Compound	Symmetry	System	Theory	Remark	Result	observed
ordered Mg0.5Zn0.5O	Pmn21	-3% uniaxial strain along [010]	revPBE+D3	without LO-TO splitting	top optical phonon 548 cm⁻¹	-
ThTi2O6	C2/m	-	r2SCAN meta-GGA	-	static permittivity 31	-
Ga2O3	P-3m1	-	DFT (PBEsol)	-	density 5.800 g/cm³; mean distance to the nearest neighbour 1.947 Å; lattice constant a 2.999 Å; lattice constant c 6.890 Å; mean distance from the Ga site to its 7 nearest neighbours 2.187 Å	Ga2O3 (corundum, R-3c): density = 6.44 g/cm³ (calculated from unit cell)
Li2SO	P63mc	-	DFT-LDA	-	theoretical band gap 0.0 eV	-
ordered Zr0.25Ti0.75Se2	P-4m2	-	SevenNet-l3i5 (machine-learned potential)	-	lowest optical phonon at the zone centre (negative if imaginary) -102.6 cm⁻¹	-
NbN	I41md	-2.25% biaxial strain in the (001) plane, other dimensions held	DFT (PBE)	without LO-TO splitting	top optical phonon 597 cm⁻¹	-
IrCo3Si4	R3	+2% uniaxial strain along [0001]	DFT (PBE)	-	mean transverse strain -0.607 %	-
chalcopyrite ZnSiAs2	I-42d	-3% biaxial strain in the (100) plane, other dimensions held	DFT (PBEsol)	without LO-TO splitting	top optical phonon 422 cm⁻¹	-
monoclinic CoSb2	P21/c	+0.5% uniaxial strain along [100]	DFT (PBE)	-	longest distance from Co to its first shell of neighbours 2.606 Å; mean transverse strain -0.130 %	-
CoPdF4	Cmmm	-	DFT (PBE)	doubtful	lattice constant c 3.251 Å	-
Ba4VMo2O12	C2/m	-	r2SCAN meta-GGA	-	largest spin moment on one atom 0.980 μB	-
BN	P63/mmc	+2% biaxial strain in the (0001) plane, other dimensions held	rVV10	-	energy relative to the unstrained cell 22.81 meV/atom; mean in-plane stress, positive in tension 19.03 GPa	-
SrGeO2	-	2D sheet	DFT (PBE)	-	electron affinity 1.0 eV	-
CdMnTe2	P-3m1	-1% uniaxial strain along [0001]	MACE-MPA-0 (machine-learned potential)	-	volume 27 Å³ per atom	-
CoCl2	-	2D sheet, -0.75% uniaxial strain along a shortest lattice vector	PW91	-	net moment 1.0 μB per atom	-
CoNi3GeSi3	Pm	+3% biaxial strain in the (010) plane, other dimensions held	WC	-	density of states within about 0.2 eV of the Fermi level 0.322 states/eV per atom	-
MnFe2Ni9	P4/mmm	-1.5% biaxial strain in the (110) plane	MEAM (force field)	-	energy relative to the unstrained cell 5.468 meV/atom; mean in-plane stress, positive in tension -5.263 GPa	-
TiWO4	Cmmm	+2.4% biaxial strain in the (001) plane	CHGNet 0.3.0 (machine-learned potential)	doubtful: it relaxed to a cell whose proportions differ from the given one's by over 8%	energy relative to the unstrained cell 4.173 meV/atom; mean in-plane stress, positive in tension 3.013 GPa	-
TaNbO5	C2/m	-3.6% uniaxial strain along [010]	DFT (PBEsol)	-	mean electron mass 0.67 electron masses	-
NaKO	F-43m	-	DFT (PBE)	doubtful	hole mass (harmonic mean over directions) 4.207 m_e	-
Sr2NbTiO6	I4/m	-	DFT (PBEsol)	-	density of states within about 0.2 eV of the Fermi level 0.209 states/eV per atom	-
Ba2SbVO6	Amm2	-	HSE06 hybrid DFT	-	theoretical smallest direct gap 4.136 eV	-
Cs2LaTa2O8	P4/mmm	-	MACE-MPA-0 (machine-learned potential)	-	volume 18 Å³ per atom	-
BaSrTi2O6	P4/mmm	-1.5% biaxial strain in the (110) plane, other dimensions held	GLLB-SC	-	mean electron mass 0.73 electron masses	-